Computed values

(010) 180° domain wall in orthorhombic Pca21 HfO2, with the tetragonal pattern reversed and the polar layers shifted by half a cell, at -1% biaxial strain across the polar axis / DFT (PBEsol) (remark: not checked against measurements; the cell's two walls differ) / wall energy: 322 mJ/m² / barrier for the whole wall to move one step (with oxygen staying in its cation tetrahedron): 388.1 mJ/m²
(101)-oriented head-to-tail 90° domain wall in the Pca21 phase of ZrO2, a twin that exchanges a and c, by the operation (c,b,a) / LDA on r2SCAN+rVV10 geometries (remark: not checked against measurements) / wall energy: 354.8 mJ/m² / barrier for the whole wall to move one step (with oxygen staying in its cation tetrahedron): 136.9 mJ/m²
the 180° domain wall on (10-10) in wurtzite AlN, the zigzag inversion boundary IDB*, at -4% biaxial strain across the polar axis / DFT (r2SCAN) (remark: not checked against measurements) / wall energy: 287.1 mJ/m² / barrier for the whole wall to move one step: 813.8 mJ/m² / change in polarization across the wall: 309.0 μC/cm²
180° domain boundary on (11-20) in wurtzite ZnO, {11-20} inversion domain boundary, biaxially strained by -1% in the plane normal to [0001] / DFT (PBEsol) (remark: not checked against measurements) / wall energy: 198.6 mJ/m² / barrier for the whole wall to move one step: 150.1 mJ/m² / change in polarization across the wall: 179.2 μC/cm²
(010) 180° domain wall in orthorhombic Pca21 Hf0.5Zr0.5O2, with the tetragonal pattern kept and the polar layers in register, cations ordered in planes that alternate along c, at -2% biaxial strain across the polar axis / DFT (PBEsol) (remark: not checked against measurements) / wall energy: 396.2 mJ/m² / barrier for the whole wall to move one step (with oxygen staying in its cation tetrahedron): 38.5 mJ/m² / change in polarization across the wall (with oxygen staying in its cation tetrahedron): 121.3 μC/cm²
180° domain boundary on (11-20) in wurtzite Al0.417In0.583N, (11-20) armchair IDB, one 240-site random-alloy cell / PBEsol on r2SCAN+rVV10 geometries (remark: not checked against measurements) / wall energy: 271 mJ/m² / mean barrier for the wall to move one step, held flat: 265 mJ/m²
180° domain boundary on (21-30) in wurtzite BN, IDB* structure, kink-kink separation 2.5 cells, kink-mediated wall motion using the existing kinks, ε_biax = -2% (⊥ polar axis) / DFT (r2SCAN) (remark: not checked against measurements) / wall energy: 994.3 mJ/m² / barrier for the whole wall to move one step: 653.3 mJ/m² / change in polarization across the wall: 439.2 μC/cm²